FeTaNb2Se10 (space group Pm); r2SCAN+rVV10; Fe 3d partial density of states at the Fermi level per eV per Fe atom: 0.64; Ta 5d partial density of states at the Fermi level per eV per Ta atom: 0.26; Nb 4d partial density of states at the Fermi level per eV per Nb atom: 0.55; Se 4p partial density of states at the Fermi level per eV per Se atom: 0.19
Li2MnGeSe4 (space group Pc); r²SCAN; volume: 24.2 A^3/atom
Ag2Te2O5 (space group Ima2); r2SCAN+rVV10; occupation n_4d per Ag atom: 9.8; centre of gravity of the occupied Ag 4d states with respect to the top of the valence band: -2.35 eV; occupation n_5s per Te atom: 1.4; centre of gravity of the occupied Te 5s states with respect to the top of the valence band: -9.04 eV; occupation n_5p per Te atom: 1.9; centre of gravity of the occupied Te 5p states with respect to the top of the valence band: -5.17 eV
La2AlP3 (space group C2/c); r2SCAN shifted to the HSE06 gap; refractive index n (λ → ∞): 3.43; high-frequency dielectric constant: 11.8; n(589 nm): 3.98; long-wavelength Δn: 0.182; optical birefringence at 589 nm: 0.274; direct optical absorption onset E_onset at 1 μm⁻¹: 1.46 eV
ZrB12H12 (space group C2/c); r²SCAN; conduction-band effective mass: 0.86 m0
NdAl3Br12 (space group P3121); r2SCAN+rVV10; occupation n_5d per Nd atom: 1.7; occupation n_3p per Al atom: 1.5; occupation n_4p per Br atom: 5.3; centre of gravity of the occupied Br 4p states with respect to the top of the valence band: -1.73 eV
MgV2Rh9 (space group P4/mmm); r²SCAN; ΔE_f: -0.36 eV per atom
Ca2W2N5 (space group C2/m); r²SCAN; L*: 56; color coordinate a*: 7; CIELAB b*: -1; CIELAB chroma C*: 7
C10H24CdCl2N4S2 (space group P-1); r2SCAN+rVV10; distance between the nearest nitrogen and hydrogen atoms: 1.03 Å; distance between the nearest hydrogen and carbon atoms: 1.09 Å; distance between the nearest nitrogen and carbon atoms: 1.18 Å; distance between the nearest carbon and sulfur atoms: 1.63 Å; distance between the nearest hydrogen and chlorine atoms: 2.15 Å; distance between the nearest nitrogen and cadmium atoms: 2.30 Å
Mg8Rh2Au (space group C2/m); r²SCAN; absorption cross section per particle volume (C_abs/V) for a small sphere immersed in water, 400 to 700 nm: 18 μm²/μm³; absorption cross section per particle volume (C_abs/V) for a small sphere immersed in water, 700 to 1350 nm: 4.8 μm²/μm³
Ca2N (space group P-3m1); r2SCAN+rVV10; magnitude of C_Q(N): 0.649 MHz; N NQR frequency ν_NQR (highest line): 0.487 MHz
Ta6NiRu5 (space group Immm); r²SCAN; avg. Bader charge (Ta): 1.14 e; avg. Bader charge (Ni): -0.69 e; avg. Bader charge (Ru): -1.23 e
Na3GaS3 (space group P21/c); r²SCAN; avg. Bader charge (Na): 0.86 e; avg. Bader charge (Ga): 1.28 e; avg. Bader charge (S): -1.29 e
MgPdPt2B (space group P4/mmm); r²SCAN; optical reflectivity R at 450 nm: 55 %; optical reflectivity R at 550 nm: 60 %; optical reflectivity R at 633 nm: 57 %; optical reflectivity R at 650 nm: 56 %
Ca4ScSe5 (space group I4/mmm); r2SCAN+rVV10; DOS(E_F): 0.22 per eV per atom
RbInSiTe4 (space group P21/m); r2SCAN+rVV10; avg. Bader charge (Rb): 0.82 e; avg. Bader charge (In): 0.87 e; avg. Bader charge (Si): 0.92 e; avg. Bader charge (Te): -0.65 e
NbFe4Ir (space group F-43m); r²SCAN; net magnetic moment μ: 1.67 μB per atom
C6H8Be2F6N4 (space group C2/c); r2SCAN+rVV10; conduction-band effective mass: 5.30 m0
Ni3Ir (space group I4/mmm); r²SCAN; DOS(E_F): 1.12 per eV per atom
raspite (PbWO4); r²SCAN; distance between the nearest tungsten and oxygen atoms: 1.77 Å; distance between the nearest lead and oxygen atoms: 2.34 Å
TiRh4Zn2In (space group P4/mmm); r²SCAN; Bader volume averaged over Ti sites: 9.0 Å³; Bader volume averaged over Rh sites: 17.4 Å³; Bader volume averaged over Zn sites: 11.2 Å³; Bader volume averaged over In sites: 14.0 Å³
Hf6Co5Rh (space group C2/m); r²SCAN; maximum spin moment within an atomic sphere: 1.13 μB
ordered Ba0.75Ca0.25Al2 (space group R3m); r²SCAN; hyperbolic bandwidth: 0.00 eV; mean interband ε″ (800–2500 nm): 40
Nb4MoMn5 (space group P4/mmm); r²SCAN; L*: 81; color coordinate a*: 0.00; CIELAB b*: 0.00; CIELAB chroma C*: 0.00
Ca8As5Cl (space group I-4); r2SCAN+rVV10; volume: 25.1 A^3/atom
Ti4MnIr (space group P4/mmm); r²SCAN; maximum spin moment within an atomic sphere: 1.85 μB
HfCrFeAl (space group F-43m); r²SCAN; net magnetic moment μ: 0.75 μB per atom
Rb2Np2PuTe6 (space group C2/m); r2SCAN+rVV10; total DOS at the Fermi energy calculated with SOC: 0.41 per eV per atom
RbMnRu2O8 (space group P-1); r²SCAN; V_zz(Rb): -6.44 ×10²¹ V/m²; Rb-site field-gradient asymmetry parameter: 0.18; magnitude of C_Q(Rb): 20.8 MHz; Rb NQR frequency ν_NQR (highest line): 10.4 MHz; V_zz(Mn): 3.07 ×10²¹ V/m²; Mn-site field-gradient asymmetry parameter: 0.54
Bi2O2(C4O4) (space group C2/m); r2SCAN+rVV10 shifted to the HSE06 gap; refractive index n (λ → ∞): 2.09; high-frequency dielectric constant: 4.37; n(589 nm): 2.17; long-wavelength Δn: 0.344; optical birefringence at 589 nm: 0.390; V-number: 19
Na3DyI6 (space group C2); r2SCAN+rVV10; hole effective mass m_h* at 3° from the (001) normal: 0.94 m0; m_h* (3° from a): 2.4 m0; hole effective mass along the b axis: 3.3 m0
Ag2F5 (space group C2/m); r²SCAN; maximum spin moment within an atomic sphere: 0.38 μB; total energy of the lowest non-AM ordering minus that of the lowest AM ordering: -1.5 meV per magnetic atom